* reaction AlCpI* → AlI* + (Cp)* on Al-terminated Al3Ta(110): harmonic transition-state theory on rev-vdW-DF2 (remark: this method missed its lab check on barriers; the surface itself rearranges) log10 of the backward rate constant in s⁻¹ (300 °C, per site at unit coverages) 10.3
* SiH2Cl2 adsorbed on fluorinated α-Al2O3(0001), with 15.3 bridging F per nm², coverage 0.73 per nm², intact: r2SCAN+rVV10 (remark: not checked against measurements) adsorption energy (negative if bound) -0.27 eV
* MoCl$_{4}$(ads) on Mo(321): r2SCAN+rVV10//rev-vdW-DF2 (remark: the same calculation in rev-vdW-DF2 missed its lab check; some starts fell apart, so it may be short-lived) adsorption energy (negative if bound) -6.21 eV, formation energy (against Mo(s), HCl(g) and H2(g)) -7.04 eV
* O vacancy in the near-interface region of SiO$_{2}$ on polar-face 4H-SiC, 0.4 Å into the amorphous SiO2 from interface 2, the C face, (000-1), of 4H-SiC against SiO2, total charge 0, reaction: Si-C + H2 → Si-H + H-C: DFT (r2SCAN) (remark: one path at one site in one model; not checked against measurements) energy of the initial state relative to the neutral site alone and H2 in the gas 0.69 eV, energy of the transition state relative to the neutral site alone and H2 in the gas 1.47 eV, energy of the final state relative to the neutral site alone and H2 in the gas -1.23 eV
* RhIn3 in P42/mnm, r2SCAN structure: r2SCAN with spin–orbit coupling mean Fermi velocity 5.43 ×10⁵ m/s
* wurtzite-type AlN with La substituting 25% of the cations in c-axis-oriented columns, stress-free, Al36La12N48 cell: DFT (r2SCAN) (remark: the same calculation in r2SCAN+rVV10 missed its lab check) optical permittivity perpendicular to c 5.60, optical permittivity along c 5.40
* gas-phase dissociative electron attachment e⁻ + Sb2 → Sb⁻ + Sb, parent molecule: diantimony: r2SCAN-D4//ωB97X-D3(BJ) (remark: not checked against measurements) thermochemical threshold energy at 0 K 1.66 eV
* gaseous TaCl5(NCMe)⁺, doublet, cation of: (acetonitrile)pentachlorotantalum: ωB97X-D3(BJ) shortest Ta-Cl distance (center to ligand) 2.228 Å, longest Ta-Cl distance (center to ligand) 2.443 Å, Ta-N distance 2.262 Å, smallest Cl-Ta-Cl angle 63 degrees, largest Cl-Ta-Cl angle 154 degrees, smallest Cl-Ta-N angle 80 degrees